{"compound": "TaZr2Se6", "space_group": "C2/m", "method": "r2SCAN+rVV10", "volume-specific absorption cross-section σ_abs/V of a small sphere in H₂O (400–700 nm) [μm²/μm³]": 19, "volume-specific absorption cross-section σ_abs/V of a small sphere in H₂O (700–1350 nm) [μm²/μm³]": 3.2}